According to a mean-field microkinetic model on optB88-vdW//rev-vdW-DF2 (worse than guessing on published processes), TiSi2 growth on silicon-terminated C49-TiSi2(021) (indexed with a < c < b) by thermal ALD with sequential TiCl4 and SiH3N(CH3)2 pulses (doses: 10 Pa for 2 s then 100 Pa for 10 s, with 5 s purges) (remark: this model missed its lab check; no growth of TiSi2, with solid SiC favoured; that may be false, as this functional puts deposition too far uphill) has a net GPC (Si, 200 °C) of 0.00 atoms/nm² and a net GPC (Ti, 200 °C) of 0.00 atoms/nm².
At the level of a mean-field microkinetic model on RPBE//rev-vdW-DF2 (worse than guessing on published processes), thermal atomic layer deposition of Ti5Si3 from Ti(CH3)Cl3 followed by SiH4 on the mixed Si/Ti-terminated Ti5Si3(0001) surface (doses: 10 Pa for 2 s then 100 Pa for 10 s, with 5 s purges) (remark: this model missed its lab check; growth from the precursor alone may be false; the model has no sink for the precursor's carbon, so any that stays limits growth; saturation is unsure, as dense layers rebuild the surface; no growth of Ti5Si3, with solid TiH2 favoured; that may be false, as this functional puts deposition too far uphill) shows a net GPC (Si, 100 °C) of 0.00 atoms/nm² and a net GPC (Ti, 100 °C) of 0.00 atoms/nm².